First-principles data

When VCr3B2 (Fmm2) is calculated with LAK, the near-Fermi-level density of states (DOS, window half-width ≈ 0.4 eV) is 0.673 states/eV per atom. When CsInCl2 (R-3m) is calculated with PBEsol, the G_VRH is 6.33 GPa, the VRH-averaged elastic modulus E is 17.08 GPa, the C11 is 27.31 GPa, the C12 is 13.52 GPa and the C13 is 16.57 GPa. We ran r2SCAN+D4 on anti-B-sesquioxide-type Mg3N2 (C2/m) and found that its V/N is 11.4 Å³ per atom. We ran SevenNet-0 (machine-learned potential) on TaNb3C2N2 (P3m1) (remark: without LO-TO splitting) and found that its top zone-centre optical mode is 622 1/cm. When CdZn3Se4 (Amm2) is calculated with PET-OMat-S+D3(BJ) (machine-learned potential), the V/N is 25.4 Å³ per atom. When Hf2Zr2S3Se5 (P3m1) ((0001) biaxial strain, ε∥ = +3%, ε⊥ = 0) is calculated with rVV10, the lowest optical-branch frequency at the BZ center (negative for an imaginary mode) is 13.36 1/cm. We ran PBEsol+DMFT on NiAu2Zn (I-4m2) and found that its long-time d-shell moment in the paramagnet (maximum over sites) is 0.163 Bohr magnetons, its maximum instantaneous local moment of a d shell is 0.964 Bohr magnetons and its effective mass enhancement is 1.514. We ran r2SCAN on Si7C (Amm2) (at the lattice parameters of Ge7C) and found that its mean nearest-neighbor separation is 2.228 angstrom and its average distance from the Si site to the atoms in its nearest-neighbour shell is 2.366 angstrom. When alpha-zinc chloride is calculated with r2SCAN, the average electronic part of the relative permittivity is 2.838, the long-wavelength index of refraction (isotropic average) is 1.685 and the signed birefringence (nε − nω) is 0.030. In the lab, it shows a refractive index of 1.713 (α, at 589 nm, higher of two principal indices). When Sr4Ir4TlCdSi2 (I4mm) is calculated with optB88-vdW, the near-Fermi-level density of states (DOS, window half-width ≈ 0.4 eV) is 0.424 states/eV per atom. We ran PBEsol on GeBiF5 (C2/c) and found that its mass density is 4.607 g/cm^3, its mean nearest-neighbor separation is 2.075 angstrom, its unit-cell edge length b is 7.370 angstrom, its cell length c is 8.631 angstrom, its conventional-cell β is 113.2 ° and its ⟨dNN⟩ (Ge site, 4-fold coordination) is 2.023 angstrom. When Ti3Ru2Ir (P4/mmm) is calculated with RPA@r2SCAN, the formation enthalpy is -0.79 eV/atom. We ran AM05 on Fe2Pd4CuPt (Cmmm) and found that its near-Fermi-level density of states (DOS, window half-width ≈ 0.2 eV) is 0.712 states/eV per atom, its spin polarisation near the Fermi level is -39.67 % and its maximum site-projected spin moment is 3.207 Bohr magnetons. When CaLaSbTe (R3m) is calculated with PBEsol, the formation enthalpy is -1.39 eV/atom. We ran PBEsol on zirconium nitride (ZrN) (P-62m) and found that its near-Fermi-level density of states (DOS, window half-width ≈ 0.2 eV) is 0.680 states/eV per atom. When MgCdSi2As4 (I-4) is calculated with HLE16, the CBM effective mass is 0.12 m0.